Relaxed structures from a DFT study of H2 adsorbed on Ru(10-15) precovered with 2.4 PhEt per nm²

They can include metastable forms and reference structures, such as a clean host or a free molecule. Learned potentials proposed many of the starting structures, and made any amorphous part.

A slab (C32H42Ru100), relaxed in rev-vdW-DF2 with the first 50 atoms held:
174
Lattice="14.2115 0 0 -6.4626 11.9131 0 0 0 25" pbc="T T F"
Ru 7.378 0.919 6
Ru 6.086 3.301 6
Ru 4.793 5.684 6
Ru 3.501 8.067 6
Ru 2.208 10.449 6
Ru 0.273 0.148 6.134
Ru -1.02 2.53 6.134
Ru -2.312 4.913 6.134
Ru -3.605 7.296 6.134
Ru -4.897 9.678 6.134
Ru 4.793 1.058 6.803
Ru 3.501 3.441 6.803
Ru 2.208 5.824 6.803
Ru 0.916 8.206 6.803
Ru -0.377 10.589 6.803
Ru 11.899 0.287 6.937
Ru 10.607 2.67 6.937
Ru 9.314 5.053 6.937
Ru 8.022 7.435 6.937
Ru 6.729 9.818 6.937
Ru 2.208 1.198 7.607
Ru 0.916 3.581 7.607
Ru -0.377 5.963 7.607
Ru -1.669 8.346 7.607
Ru -2.962 10.729 7.607
Ru 9.314 0.427 7.741
Ru 8.022 2.81 7.741
Ru 6.729 5.192 7.741
Ru 5.437 7.575 7.741
Ru 4.144 9.957 7.741
Ru -0.377 1.338 8.411
Ru -1.669 3.72 8.411
Ru -2.962 6.103 8.411
Ru -4.254 8.485 8.411
Ru -5.547 10.868 8.411
Ru 6.729 0.567 8.544
Ru 5.437 2.949 8.544
Ru 4.144 5.332 8.544
Ru 2.852 7.714 8.544
Ru 1.559 10.097 8.544
Ru 11.25 1.477 9.214
Ru 9.957 3.86 9.214
Ru 8.665 6.242 9.214
Ru 7.372 8.625 9.214
Ru 6.08 11.008 9.214
Ru 4.144 0.706 9.348
Ru 2.852 3.089 9.348
Ru 1.559 5.471 9.348
Ru 0.267 7.854 9.348
Ru -1.026 10.237 9.348
Ru 8.668 1.617 10.03
Ru 7.377 4.001 10.004
Ru 6.08 6.384 10.006
Ru 4.792 8.767 10.01
Ru 3.499 11.154 10.013
Ru 1.575 0.854 10.123
Ru 0.282 3.239 10.128
Ru -1.017 5.616 10.11
Ru -2.312 7.997 10.125
Ru -3.599 10.387 10.136
Ru 6.086 1.756 10.786
Ru 4.796 4.133 10.769
Ru 3.503 6.535 10.765
Ru 2.216 8.91 10.782
Ru 0.914 11.292 10.766
Ru 13.179 0.968 10.946
Ru 11.879 3.373 10.929
Ru 10.587 5.735 10.909
Ru 9.288 8.14 10.929
Ru 8.014 10.532 10.929
Ru 2.172 4.273 11.622
Ru 0.895 6.645 11.635
Ru -0.423 9.028 11.638
Ru -1.714 11.417 11.618
Ru 10.597 1.126 11.702
Ru 3.472 1.89 11.655
Ru 9.28 3.511 11.735
Ru 8 5.887 11.717
Ru 6.708 8.254 11.698
Ru 5.405 10.649 11.727
Ru 0.862 2.069 12.315
Ru -0.4 4.383 12.322
Ru -3.008 9.17 12.328
Ru 6.703 3.627 12.447
Ru -1.71 6.771 12.352
Ru 2.812 10.762 12.449
Ru -4.248 11.572 12.354
Ru 5.412 6.02 12.514
Ru 4.093 8.435 12.483
Ru 8.037 1.242 12.593
Ru 12.585 2.212 13.066
Ru 9.97 6.965 13.108
Ru 8.657 9.366 13.12
Ru 4.097 3.797 13.243
Ru 11.289 4.532 13.156
Ru 1.547 8.573 13.189
Ru 7.426 11.795 13.194
Ru 5.418 1.461 13.293
Ru 2.792 6.229 13.296
Ru 0.267 10.85 13.273
C -1.526 6.835 14.538
C 5.55 6.642 14.626
H 6.472 7.222 14.635
H -0.597 7.404 14.667
H -3.863 11.783 14.749
C 8.656 0.591 14.768
H 10.661 1.358 14.78
C 7.996 1.855 14.751
C -1.482 5.406 14.796
C 4.283 7.336 14.826
C -2.771 7.527 14.828
C -4.891 11.397 14.816
H 4.105 11.515 14.763
H 1.819 2.172 14.899
H 8.616 2.751 14.858
H -0.491 4.943 14.909
C 5.617 5.241 14.878
H 4.32 8.43 14.941
H 6.609 4.8 15.011
H -2.696 8.596 15.003
H 5.698 10.157 15.026
H -2.306 10.523 15.029
C 6.732 10.505 15.037
C 6.584 1.961 15.106
C -5.08 9.989 15.121
C 1.414 11.309 15.087
C 0.564 0.456 15.158
C 10.1 0.505 15.199
C 10.326 5.379 15.24
C 10.266 6.821 15.23
C 7.789 9.514 15.151
C 4.445 4.49 15.251
C 11.588 4.692 15.285
C 3.182 5.214 15.329
C 6.983 11.881 15.33
C 5.832 0.775 15.374
C 3.134 6.655 15.359
C 0.029 11.401 15.393
H 0.205 2.555 15.501
H 1.978 10.454 15.466
C 1.024 1.825 15.591
H 12.399 2.727 15.575
H 6.265 2.897 15.555
H 9.441 4.836 15.585
H 1.798 8.324 15.566
H 7.554 8.539 15.584
H -4.276 9.432 15.594
H 12.655 0.628 15.679
H 2.325 4.678 15.747
H 9.45 7.326 15.752
H -2.507 10.504 15.758
H 4.866 0.862 15.883
H 4.55 3.587 15.86
H -0.439 10.571 15.921
C 11.747 3.448 16.112
C 2.076 7.4 16.129
H 10.766 2.964 16.216
H 1.159 6.789 16.178
C 10.17 0.456 16.736
C 1.564 1.802 17.028
H 11.206 0.472 17.105
H 2.413 1.106 17.119
H 3.237 11.452 17.121
H 9.636 1.309 17.182
H 1.909 2.801 17.336
H -0.869 4.178 17.417
C -1.873 3.734 17.498
C 2.532 7.796 17.539
H 3.421 8.444 17.497
H 0.787 1.477 17.738
H 12.422 2.81 18.09
H 11.702 4.441 18.052
H 2.794 6.903 18.127
H 1.737 8.338 18.072
